DFT results

Calculations on acetic acid adsorbed on Si(111), with one CH3 on each top Si atom (coverage 0.87 × 10¹⁴ cm⁻², molecular state) with r2SCAN+rVV10 yield a slab deformation energy of 0.00 eV, an adsorbate deformation energy of 0.00 eV, an interaction energy of the deformed adsorbate and surface of -0.28 eV and a nonlocal vdW term of the adsorption energy of -0.16 eV.

With r2SCAN+rVV10, we obtain for SnCl₂ adsorbed on the α-cristobalite SiO₂ (101) surface (4.9 single silanols nm⁻²) (coverage 0.61 × 10¹⁴ cm⁻², molecular state) a slab deformation energy of 0.25 eV, an adsorbate deformation energy of 0.05 eV, an interaction energy of the deformed adsorbate and surface of -1.41 eV, a nonlocal vdW term of the adsorption energy of -0.23 eV, a change in zero-point energy upon adsorption of 0.02 eV and a highest-frequency harmonic mode of the adsorbate of 316 1/cm.

Calculations on F2 adsorbed on fluorinated monoclinic HfO2(001), with 7.6 bridging F per nm² (coverage 0.95 per nm², intact) with r2SCAN+rVV10 (remark: one of several forms of this termination; the surface is metastable, as it has a lower form; at best metastable, as a reacted form is lower in r2SCAN+rVV10) yield a slab deformation energy of 0.02 eV, an adsorbate deformation energy of 0.00 eV, an interaction energy of the deformed adsorbate and surface of -0.34 eV, a nonlocal vdW term of the adsorption energy of -0.14 eV, a change in zero-point energy upon adsorption of 0.03 eV and a highest-frequency harmonic mode of the adsorbate of 996 1/cm.

With r2SCAN+rVV10, we obtain for hexafluoroacetylacetone (enol) adsorbed on hydroxylated α-Al2O3(0001), with 15.3 bridging OH per nm² (coverage 0.73 × 10¹⁴ cm⁻², molecular state) (remark: at best metastable, as a reacted form is lower in r2SCAN+rVV10) a slab deformation energy of 0.05 eV, an adsorbate deformation energy of 0.06 eV, an interaction energy of the deformed adsorbate and surface of -0.98 eV and a nonlocal vdW term of the adsorption energy of -0.50 eV.